Simulation summary

[LDA] Mg3Cd2ZnSe6 (P1), P1 order with 50% unlike pairs (remark: doubtful: it includes the strain energy of another functional's geometry): energy relative to the Cm ordering with 40% unlike pairs = -2.589 meV per atom